compound & symmetry & method & remark & mixing energy relative to Ba$_{2}$SrTi$_{3}$O$_{9}$ and Ba$_{2}$SrHf$_{3}$O$_{9}$ in the Cmmm structure [meV atom⁻¹] \\
\hline
Ba$_{2}$SrHfTi$_{2}$O$_{9}$ & Cmmm & DFT (LDA) & doubtful: it includes the strain energy of another functional's geometry & 11.50 \\